Simulation summary

ωB97M-V//ωB97X-D3(BJ) predicts that the gas-phase dissociative ionization e⁻ + HfF(NMe2) → HfF + NMe2⁺ (rearranged) + 2 e⁻ (remark: not checked against measurements) has a minimum energy thermochemically required for the reaction at 0 K of 9.58 eV.
HSE06-D3(BJ)//r2SCAN+rVV10 predicts that the etch step CHF3(g) → CHF2 (on 1 Al and 1 O) + F (on 1 Al) (CHF3 breaking its C-F bond) on clean alpha-Al$_2$O$_3$ (1-102) (A$_{cell}$ = 1.22 nm²) (remark: not checked against measurements) has an activation energy from the adsorbed state of 1.60 eV, a transition state energy E$_{TS}$ referenced to the free reactants of 0.96 eV, an activation energy of the reverse reaction of 2.61 eV and an effective barrier (largest energy rise from an earlier to a later state along the pathway) of 1.60 eV.
rev-vdW-DF2 predicts that the band of the Si-O stretch of OH bonded to Hf and Si (one mode per cell) at the reacting site after the step O-H* + HfBr4 → O-HfBr3* + HBr on α-cristobalite SiO$_2$(101) with a single-silanol density of 4.9 nm⁻² (1.6 nm² per periodic cell) (remark: the product may have lower forms) has an average interatomic distance in the bonds that stretch of 1.689 Å.
PBEsol on HSE06 geometries predicts that a defect pair of vanadium on the Si site and a C self-interstitial in 4H-silicon carbide (4H polytype, charge +2, spin 1/2, on the quasi-cubic site of Si, about Cs symmetry, nucleus: Si with 4 C at 1.87 to 1.90 Å, 4.09 Å from the atom with the most spin, mean of 2 alike) has a Voronoi spin population of the atom of 0.014 electrons.
HSE06 ΔSCF on r2SCAN+rVV10 geometries gives a surface Hf atom (bonded to 6 O, and to F of the adsorbate; 0.9 Å below the adsorbate-free surface's top heavy atom; one of 3 alike) beside reacted SF4 (split into F3S (on Hf and O) and F (on Hf)) on clean m-HfO$_2$(-111) (0.76 nm⁻² coverage) (remark: its lab check passed, but had no case like this; its calibration, in a metal, may not carry over; other products may be lower; less sure for a transition metal in a compound) a Hf 4f7/2 core-level binding energy (CLBE, from the surface's pre-adsorption vacuum level, aligned to one measured peak) of 21.67 eV.
r2SCAN on HSE06 geometries predicts that Mg on C's site next to O on C's site in C in Fd-3m (charge +1, spin 3/2, about Cs symmetry, nucleus: C with 3 C at 1.49 to 1.50 Å and 1 Mg at 2.35 Å, with the most spin) (remark: the ground state is unsure; in a test radical the isotropic part was over 25% off the all-electron value) has an isotropic HFCC for ¹³C of 61.8 MHz and a dipolar part of the ¹³C hyperfine interaction, (A∥ − A$_{iso}$)/2 of 26.2 MHz.
B3LYP-D4/C-PCM predicts that the first transition state in the aqueous cleavage of the Si-Si bond of Si(OH)2-Si on an edge of a ten-atom cage cut from silicon and capped with H, as on a (100) face (a cluster model of silicon) by water (helped by H3PO4) (3 further explicit waters, etchant at 1 mol/L, associative path; at this point: Si-O forms) has a Si-Si bond distance (bond to the leaving group) of 2.416 Å, an unsigned wavenumber of the imaginary mode of 96 1/cm, a Si···O distance for the bond being formed of 2.245 Å and a ∠(incoming group···central atom–leaving group) of 176 degrees.
HSE06 on r2SCAN geometries gives an O atom (bonded to 3 Ga at 1.84 to 1.94 Å) in non-crystalline Ga$_2$O$_3$ (quenched sample no. 6, free of defects) (remark: such values missed their lab check; a learned potential made the glass) a NQCC C_Q for ¹⁷O of 3.79 MHz.